Calculated properties

With CCSD(T)//ωB97X-D3(BJ), we obtain for the gas-phase dissociation Al(CH2Ph)Cl2 → AlCl2 + CH2Ph (remark: not checked against measurements) a bond dissociation energy (BDE) at 0 K of 3.07 eV.
Calculations on the gas-phase dissociation WCl4(OiPr)2 → WCl4(OiPr) + OiPr with PBE0-D3(BJ)//ωB97X-D3(BJ) (remark: not checked against measurements) yield a bond dissociation energy (BDE) at 0 K of 2.92 eV.